First-principles data

crystal & system & theory & remark & net areal density of Ru atoms added per cycle at 100 °C [atoms/nm²] & net areal density of Ru atoms added per cycle at 200 °C [atoms/nm²] & net areal density of Ru atoms added per cycle at 300 °C [atoms/nm²] \\
\hline
thermal ALD of Ru on Ru(0001) using Ru(dmbd)(CO)3 and NH3 & doses: 10 Pa for 2 s then 100 Pa for 10 s, with 5 s purges, dmbd: 2,3-dimethylbutadiene & a mean-field microkinetic model on RPBE//rev-vdW-DF2 (worse than guessing on published processes) & this model missed its lab check; the model has no sink for the precursor's carbon, so any that stays limits growth; no growth of Ru, with solid C favoured; that may be false, as this functional puts deposition too far uphill & 0.00 & 0.00 & 0.00 \\